Calculated properties

We ran r²SCAN+rVV10 on rutile TiO2 with 1 Ge for Ti in 8 formula units (stress-free, space group C2/m) (remark: not checked against measurements) and found that its average length of the bonds to titanium is 1.950 Å, its length of the shortest bond to any titanium atom is 1.883 Å, its ECoN(Ti) is 5.9, its Δr_max(Ti) from the ideal site is 0.10 Å, its average length of the bonds to germanium is 1.904 Å and its length of the shortest bond to any germanium atom is 1.888 Å. We ran r²SCAN+rVV10 on Sn-substituted anatase TiO₂ (6 Sn on Ti sites per 8 formula units) (one quasi-random cell, stress-free, space group C2/m) (remark: not checked against measurements) and found that its average length of the bonds to titanium is 1.969 Å, its ECoN(Ti) is 6, its average length of the bonds to tin is 2.052 Å and its ECoN(Sn) is 6. We ran r²SCAN+rVV10 on α-PbO2-type TiO2 with 2 Si for Ti in 8 formula units (one quasi-random cell, stress-free, space group Pc) (remark: not checked against measurements; the α-PbO2-type cell's phonons weren't tested) and found that its average length of the bonds to titanium is 1.935 Å, its ECoN(Ti) is 5.6, its average length of the bonds to silicon is 1.796 Å and its ECoN(Si) is 5.7. We ran r²SCAN+rVV10 on Be-doped anatase TiO₂ (1 Be substituting for Ti and 1 interstitial Be per 8 formula units) (lowest arrangement found, stress-free, space group P1) (remark: not checked against measurements) and found that its average length of the bonds to titanium is 1.943 Å, its ECoN(Ti) is 5.8, its average length of the bonds to beryllium is 1.552 Å and its ECoN(Be) is 3. We ran r²SCAN+rVV10 on TiO₂ in its rutile form ((110) film strained 25% of the way to the lattice of IrO2, space group P42/mnm) (remark: not checked against measurements; its symmetry isn't settled; one mode may be slightly unstable) and found that its average length of the bonds to titanium is 1.961 Å, its length of the shortest bond to any titanium atom is 1.959 Å, its ECoN(Ti) is 6, its Δr_max(Ti) from the ideal site is 0.00 Å and its Δr_max(O) from the ideal site is 0.00 Å. When rutile TiO2 with 2 Sc for Ti and 1 O vacancy in 8 formula units (lowest arrangement found, (110) film clamped to the lattice of RuO2, space group Imm2) is calculated with r²SCAN+rVV10 (remark: not checked against measurements; for one orientation of the dopants), the average length of the bonds to titanium is 1.891 Å, the length of the shortest bond to any titanium atom is 1.759 Å, the ECoN(Ti) is 5, the Δr_max(Ti) from the ideal site is 0.41 Å, the average length of the bonds to scandium is 2.098 Å and the length of the shortest bond to any scandium atom is 2.072 Å. We ran r²SCAN+rVV10 on a rutile-based superlattice of TiO₂ and SiO₂ layered parallel to the (001) plane (1 and 3 cation planes in turn, stress-free, space group Cmmm) (remark: not checked against measurements) and found that its average length of the bonds to titanium is 1.916 Å, its length of the shortest bond to any titanium atom is 1.904 Å, its ECoN(Ti) is 6, its Δr_max(Ti) from the ideal site is 0.00 Å, its average length of the bonds to silicon is 1.790 Å and its length of the shortest bond to any silicon atom is 1.757 Å. We ran r²SCAN+rVV10 on anatase TiO2 with 1 Sc for Ti and 1 V for Ti in 16 formula units (lowest arrangement found, stress-free, space group P1) (remark: not checked against measurements) and found that its average length of the bonds to titanium is 1.944 Å, its length of the shortest bond to any titanium atom is 1.787 Å, its ECoN(Ti) is 5.9, its Δr_max(Ti) from the ideal site is 0.22 Å, its average length of the bonds to vanadium is 1.821 Å and its length of the shortest bond to any vanadium atom is 1.697 Å. When anatase TiO₂:Y,W (2 Y and 1 W at Ti sites, 8-formula-unit cell) (lowest arrangement found, stress-free, space group P1) is calculated with r²SCAN+rVV10 (remark: not checked against measurements; the anatase cell is partly reconstructed), the average length of the bonds to titanium is 1.925 Å, the ECoN(Ti) is 5.5, the average length of the bonds to yttrium is 2.297 Å, the ECoN(Y) is 6.6, the average length of the bonds to tungsten is 1.850 Å and the ECoN(W) is 4.9. We ran r²SCAN+rVV10 on Sn-doped rutile TiO₂ (1 Sn replacing Ti in 8 formula units) ((110) film clamped to the lattice of RuO2, space group C2/m) (remark: not checked against measurements) and found that its average length of the bonds to titanium is 1.959 Å, its length of the shortest bond to any titanium atom is 1.861 Å, its ECoN(Ti) is 5.8, its Δr_max(Ti) from the ideal site is 0.15 Å, its average length of the bonds to tin is 2.041 Å and its length of the shortest bond to any tin atom is 1.981 Å. When anatase TiO2 with 4 interstitial H and 1 Ti vacancy in 8 formula units (lowest arrangement found, stress-free, space group P1) is calculated with r²SCAN+rVV10 (remark: not checked against measurements), the average length of the bonds to titanium is 1.935 Å, the length of the shortest bond to any titanium atom is 1.780 Å, the ECoN(Ti) is 5.6, the Δr_max(Ti) from the ideal site is 0.16 Å, the Δr_max(O) from the ideal site is 0.50 Å and the average length of the bonds to hydrogen is 0.983 Å. We ran r²SCAN+rVV10 on anatase TiO₂:Sc,Ta (1 Sc and 1 Ta at Ti sites, 8-formula-unit cell) (lowest arrangement found, stress-free, space group P-42m) (remark: not checked against measurements) and found that its average length of the bonds to titanium is 1.953 Å, its length of the shortest bond to any titanium atom is 1.910 Å, its ECoN(Ti) is 6, its Δr_max(Ti) from the ideal site is 0.09 Å, its average length of the bonds to scandium is 2.052 Å and its length of the shortest bond to any scandium atom is 2.021 Å. We ran r²SCAN+rVV10 on the 180° ferroelectric domain wall on (100) in tetragonal BaTiO₃ (with a and b clamped to SrTiO3) and found that its average length of the bonds formed by Ti within a ferroelectric domain is 2.001 Å, its average length of the bonds formed by Ba within a ferroelectric domain is 2.825 Å, its avg. Ti bond length, DW region is 2.001 Å, its avg. Ba bond length, DW region is 2.824 Å, its avg. Ba bond length, DW migration TS is 2.823 Å and its avg. Ti bond length, DW migration TS is 1.993 Å. We ran r²SCAN+rVV10 on brookite TiO2 with 2 Lu for Ti and 1 O vacancy in 16 formula units (lowest arrangement found, stress-free, space group P1) (remark: not checked against measurements; the brookite cell's phonons weren't tested) and found that its average length of the bonds to titanium is 1.926 Å, its ECoN(Ti) is 5.4, its average length of the bonds to lutetium is 2.160 Å and its ECoN(Lu) is 5.9. When anatase TiO2 with 2 Ga for Ti and 1 O vacancy in 12 formula units (lowest arrangement found, stress-free, space group C2/m) is calculated with r²SCAN+rVV10 (remark: not checked against measurements), the average length of the bonds to titanium is 1.932 Å, the length of the shortest bond to any titanium atom is 1.794 Å, the ECoN(Ti) is 5.7, the Δr_max(Ti) from the ideal site is 0.27 Å, the average length of the bonds to gallium is 1.903 Å and the length of the shortest bond to any gallium atom is 1.857 Å. We ran r²SCAN+rVV10 on Sc/Ta co-substituted rutile TiO₂ (1 Sc and 1 Ta per 16 f.u., each replacing one Ti) (lowest arrangement found, stress-free, space group Fmm2) (remark: not checked against measurements; its symmetry isn't settled) and found that its average length of the bonds to titanium is 1.957 Å, its length of the shortest bond to any titanium atom is 1.889 Å, its ECoN(Ti) is 5.9, its Δr_max(Ti) from the ideal site is 0.07 Å, its average length of the bonds to tantalum is 1.972 Å and its length of the shortest bond to any tantalum atom is 1.949 Å. We ran r²SCAN+rVV10 on TiO₂ in the α-PbO₂ structure with 1 O replaced by S in a cell of 8 formula units (stress-free, space group P1) (remark: not checked against measurements; functionals give different forms of the α-PbO2-type cell; the α-PbO2-type cell's phonons weren't tested) and found that its average length of the bonds to titanium is 1.929 Å and its ECoN(Ti) is 4.9. When Sn-doped rutile TiO₂ (3 Sn replacing Ti in 8 formula units) (one quasi-random cell, stress-free, space group Imm2) is calculated with r²SCAN+rVV10 (remark: not checked against measurements; functionals give different space groups), the average length of the bonds to titanium is 1.959 Å, the length of the shortest bond to any titanium atom is 1.896 Å, the ECoN(Ti) is 5.8, the Δr_max(Ti) from the ideal site is 0.14 Å, the average length of the bonds to tin is 2.046 Å and the length of the shortest bond to any tin atom is 2.024 Å. When (La, Cl) co-doped rutile TiO₂ with 1 La replacing Ti and 1 Cl replacing O in 8 formula units (lowest arrangement found, stress-free, space group Imm2) is calculated with r²SCAN+rVV10 (remark: not checked against measurements), the average length of the bonds to titanium is 1.915 Å, the length of the shortest bond to any titanium atom is 1.745 Å, the ECoN(Ti) is 5, the Δr_max(Ti) from the ideal site is 0.58 Å, the average length of the bonds to lanthanum is 2.377 Å and the length of the shortest bond to any lanthanum atom is 2.312 Å. We ran r²SCAN+rVV10 on rutile TiO₂ with 2 Ti replaced by Dy and 1 oxygen vacancy in a supercell of 8 formula units (lowest arrangement found, stress-free, space group Imm2) (remark: not checked against measurements) and found that its average length of the bonds to titanium is 1.904 Å, its length of the shortest bond to any titanium atom is 1.763 Å, its ECoN(Ti) is 4.9, its Δr_max(Ti) from the ideal site is 0.45 Å, its average length of the bonds to dysprosium is 2.238 Å and its length of the shortest bond to any dysprosium atom is 2.200 Å. When an anatase cell of 8 TiO₂ units with indium replacing 2 of the titanium atoms and 2 Li in the interstices (lowest arrangement found, stress-free, space group P1) is calculated with r²SCAN+rVV10 (remark: not checked against measurements), the average length of the bonds to titanium is 1.943 Å, the length of the shortest bond to any titanium atom is 1.815 Å, the ECoN(Ti) is 5.5, the Δr_max(Ti) from the ideal site is 0.21 Å, the average length of the bonds to indium is 2.135 Å and the length of the shortest bond to any indium atom is 2.081 Å. We ran r²SCAN+rVV10 on TiO₂ in its rutile form ((100) film at -3% biaxial strain, space group Pnnm) (remark: not checked against measurements) and found that its average length of the bonds to titanium is 1.938 Å, its length of the shortest bond to any titanium atom is 1.921 Å, its ECoN(Ti) is 6, its Δr_max(Ti) from the ideal site is 0.00 Å and its Δr_max(O) from the ideal site is 0.11 Å. We ran r²SCAN+rVV10 on TiO₂ in its rutile form ((100) film strained 50% of the way to the lattice of SnO2, space group Pnn2) (remark: not checked against measurements) and found that its average length of the bonds to titanium is 1.954 Å, its length of the shortest bond to any titanium atom is 1.874 Å, its ECoN(Ti) is 5.5, its Δr_max(Ti) from the ideal site is 0.16 Å and its Δr_max(O) from the ideal site is 0.05 Å. When rutile TiO2 with 2 In for Ti and 1 Mo for Ti in 8 formula units (lowest arrangement found, stress-free, space group Imm2) is calculated with r²SCAN+rVV10 (remark: not checked against measurements), the average length of the bonds to titanium is 1.926 Å, the length of the shortest bond to any titanium atom is 1.810 Å, the ECoN(Ti) is 5.2, the Δr_max(Ti) from the ideal site is 0.32 Å, the average length of the bonds to molybdenum is 1.825 Å and the length of the shortest bond to any molybdenum atom is 1.761 Å.